DFT results

| compound | system | method | remark | binding energy to a neighbouring Pd vacancy (positive if they attract) [eV] |
|---|---|---|---|---|
| Sb on Pd's site in amorphous Pd80Si20 | mean over sites | r²SCAN | not checked against measurements; a learned potential made the glass; some hops differ from the host atom's; sites were chosen for an easy hop of the host's atom | 0.29 |